Computed values

## copper (Fm3̄m), Mo_Cu–F_Cu defect pair, 108-site supercell, 4.14 Å apart, on lattice sites 3.57 Å apart, sharing no host neighbours
RPBE on rescaled r2SCAN geometries results
remark: the same calculation in r2SCAN missed its lab check on indium's pairs in Cu and Ag
binding energy (positive if they attract): -0.025 eV